CaMnFeSi2 [I-4m2] was studied in r2SCAN, where its B_0 equals 85 GPa. Within HSE06, SrY2Se4 [Pnma] is found to have a computed VBM–CBM gap of 2.2 eV. Within r2SCAN, Mg2GaSbO6 [R3] is found to have a G-modulus of 92 GPa and a tensile modulus of 234 GPa. V2MoOs [Fm-3m] was studied in r2SCAN, where its formation energy from the elements equals -0.4 eV/atom. the (110) BaLaMgRuO6 surface [F-43m] was studied in r2SCAN, where its ionization potential (IP) equals 5.6 eV. The (100) surface of Nb2Te2Se [C2/m] was studied in r2SCAN+rVV10, where its γ_surf equals 0.3 J/m2. Within DD-r2SCANH with spin-orbit coupling, Cs2NaInF6 [Fm-3m] is found to have a lowest direct band-to-band transition energy minus band gap in DD-r2SCANH of 0.00 eV. Mo2Te3Se [P3m1] was studied in r2SCAN+rVV10, where its G-modulus equals 31 GPa and its tensile modulus equals 75 GPa.